Ti2ZrMoS8 (P2/m) by rVV10 => S-site bond length averaged over the 3 nearest neighbours 2.484 angstrom
AlGaN₂ (Cm, no. 8), -2.4% biaxial strain parallel to (001), zero out-of-plane strain by HSE06@PBE => theoretical direct gap Eg,dir 4.656 eV
C₁₆H₁₀ZnN₄S₄ (C2, no. 5) by r2SCAN+D3(BJ) (remark: doubtful: it includes the strain energy of another functional's geometry) => E_form -0.03 eV/atom
La4SnSe3 (I4/mmm) by PET-OMat-S (machine-learned potential) => E_form -1.70 eV/atom
NiTmGe (P6₃/mmc, no. 194) by SevenNet-l3i5 (machine-learned potential) => bulk modulus B 95 GPa
Sn₂CaRb₂Se₄ (C2/m, no. 12) by r2SCAN => volume 32.2 Å³ per atom
Al₄Ni (I4/m, no. 87) by BLYP => DOS near EF (about ±0.2 eV) 0.410 states/eV per atom
Ba2Pt2Au2BiAsSb2 (Pm) by r2SCAN => DOS near EF (about ±0.2 eV) 0.329 states/eV per atom
Al₅NbTi₂ (I4/mmm, no. 139), strained +4.5% in shear between [100] and [001] by BEEF-vdW => DOS near EF (about ±0.2 eV) 0.636 states/eV per atom
NiCu3Al (I4mm) by SCAN+rVV10 => DOS near EF (about ±0.2 eV) 0.427 states/eV per atom
InGeTe₃ (R3̄, no. 148) by r2SCAN => effective mass of electrons 0.11 mₑ
La2SbSe (Imma) by AM05 (remark: doubtful: it includes the strain energy of another functional's geometry) => E_form -1.64 eV/atom
Hf3Si3N8 (R3) by MS2 => theoretical direct gap Eg,dir 2.987 eV
Ni₃VTi₂ (R3̄m, no. 166) by HSE06 (remark: doubtful: it includes the strain energy of another functional's geometry) => E_form -0.18 eV/atom
Al₇P₂As₂Sb₃ (R3m, no. 160) by MACE-MPA-0 (machine-learned potential) => modulus of rigidity (Hill average) 29.36 GPa, polycrystalline Young's modulus (Hill) 77.10 GPa, stiffness matrix element C11 113.0 GPa, stiffness matrix element C12 47.43 GPa, stiffness matrix element C13 43.52 GPa, stiffness matrix element C33 123.7 GPa
Al₃Fe₅ (Im3̄m, no. 229), biaxial ε∥ = +2%, (001) plane by HSEsol => DOS near EF (about ±0.2 eV) 0.314 states/eV per atom, spin polarisation near the Fermi level -27.02 %, maximum local spin moment 3.012 Bohr magnetons
PtNiNb₆ (Pm3̄, no. 200) by HSE06 => volume 16.6 Å³ per atom
K₃SbO₄ (P4̄3n, no. 218), -4.5% biaxial strain parallel to (001), zero out-of-plane strain by PET-OMat-S (machine-learned potential) => elastic strain energy 23.37 meV per atom, mean biaxial stress (tension positive) -4.358 GPa
Rh₄ZrHf₅ (P4/mmm, no. 123) by rSCAN => theoretical band gap 0.00 eV
AlPd₃Ni₃Ti₅ (Imm2, no. 44), at a pressure of 12 GPa by r2SCAN => volume 13.3 Å³ per atom
Zn₂Sc₂SiGe (P6̄m2, no. 187) by PET-OMat-S (machine-learned potential) => stiffness matrix element C44 69.98 GPa, isotropic Poisson ratio (VRH) 0.258, longitudinal wave velocity of the polycrystalline aggregate 5.408 km/s, polycrystalline transverse sound velocity 3.091 km/s, Debye characteristic temperature from elastic data 396.7 K
Mn₄Ta₂GeSi (P4/mmm, no. 123), in the unit cell of V₂Mn₄GeSi by PBEsol => average distance from each atom to its closest neighbor 2.427 angstrom, Ta-site bond length averaged over the 14 nearest neighbours 2.644 angstrom
L12 Pd₃La (Pm3̄m, no. 221) by HSE06 => theoretical band gap 0.00 eV [experiment: band gap = 0 eV (a metal, no gap)]
Fe₅Ta₄Ti (P4/mmm, no. 123) by PBEsol => polycrystalline transverse sound velocity 2.445 km/s, Debye characteristic temperature from elastic data 342.8 K